Σ3(111) twin boundary in copper with hydrogen atoms occupying interstitial positions 2 and 3 by r2SCAN (CP2K, on a learned potential's structure) => specific resistance 5.926 fΩ m²
O/Ni(111) system at an applied strain of +8% by the mean of r2SCAN and BEEF-vdW => O adsorption energy at 1/4 ML coverage -2.70 eV, differential O adsorption energy from 1/4 to 1/2 ML -2.03 eV, differential O adsorption energy from 1/2 to 1 ML -0.785 eV, ΔΦ at 1/4 ML 0.74 eV, layer inversion energy for the two outermost layers under adsorbed oxygen 0.00 eV/atom
H3Si–F bond insertion by Si(OH)2 by OrbMol (a learned potential, on PBE0 structures) => complex binding energy 8.28 kJ mol⁻¹, insertion TS energy relative to isolated reactants 67.55 kJ mol⁻¹, E(products) − E(reactants) -138.74 kJ mol⁻¹
oxygen adsorbed on a single atomic layer of palladium on gold (111) after a dose of 300 langmuir of O2 at 600 kelvin by the mean of r2SCAN and BEEF-vdW => differential adsorption energy of atomic oxygen at the coverage reached -1.25 eV, E_ads,avg(O) -1.28 eV
Al dopant occupying void site 1, surrounded by 1 Ti, 2 Ge and 1 Si atoms, in the film of amorphous-Ti0.50(Si,Ge)0.50-on-Si0.5Ge0.5 contact sample 11 by HSE06 + SOC => segregation energy E_seg from the bulk -0.241 eV, shift in the Schottky barrier for electrons -0.0891 eV
oxygen on a monolayer of Al on Nb(110) by PET-MAD (a learned potential) => O adsorption energy at 1/4 ML coverage -5.59 eV, differential O adsorption energy from 1/4 to 1/2 ML -5.57 eV, differential O adsorption energy from 1/2 to 1 ML -6.02 eV, perpendicular stretch frequency ν⊥ of O adatoms at 1/4 ML 335 cm⁻¹
amorphous Ti0.50Si0.50 contact on Si (sample 8) with Se in place of the Si atom at site 7 in the film (adjacent to 6 Ti and 2 Si) by a tunnelling model on r2SCAN (VASP, relaxed) => log10 of the specific contact resistivity in Ω·cm² -9.22
Se-doped a-Ti0.50(Si,Ge)0.50/Si0.5Ge0.5 contact (sample 10, dopant on Ge site 2 in plane 2, with 1 Ge and 3 Si neighbors) by a tunnelling model on r2SCAN (VASP, relaxed) => log10 of the specific contact resistivity in Ω·cm² -9.41
oxygen adsorbed on a single atomic layer of ruthenium on platinum (111) after a dose of 1 langmuir of O2 at 600 kelvin by kinetic Monte Carlo on PET-MAD (a learned potential) => oxygen surface coverage 0.25 ML
Sn_Si defect coordinated to 4 Ti and 2 Si at site 3 in plane 1 of Si/a-Ti0.50Si0.50 junction sample 14 by r2SCAN (VASP, relaxed) => segregation energy E_seg from the bulk -0.317 eV, shift in the Schottky barrier for electrons -0.0222 eV, volume increase due to the dopant 9.19 Å3
rough Si(001)/SiO2 interface with As hopping via Si³⁺-O-Si³⁺ (site 21, θ(Si-O-Si) = 146°) by HSE06 (CP2K, on a learned potential's structure) => E_form vs. the atom in crystalline Si 4.26 eV, Em 0 eV
platinum diffusing along the 126° Si(IV)-O-Si(IV) linkage (no. 16) in model F of amorphous SiO2 by HSE06 hybrid DFT => E_form vs. the atom in crystalline Si 3.95 eV, final-state energy relative to the initial state of the hop -0.752 eV, Em 0.237 eV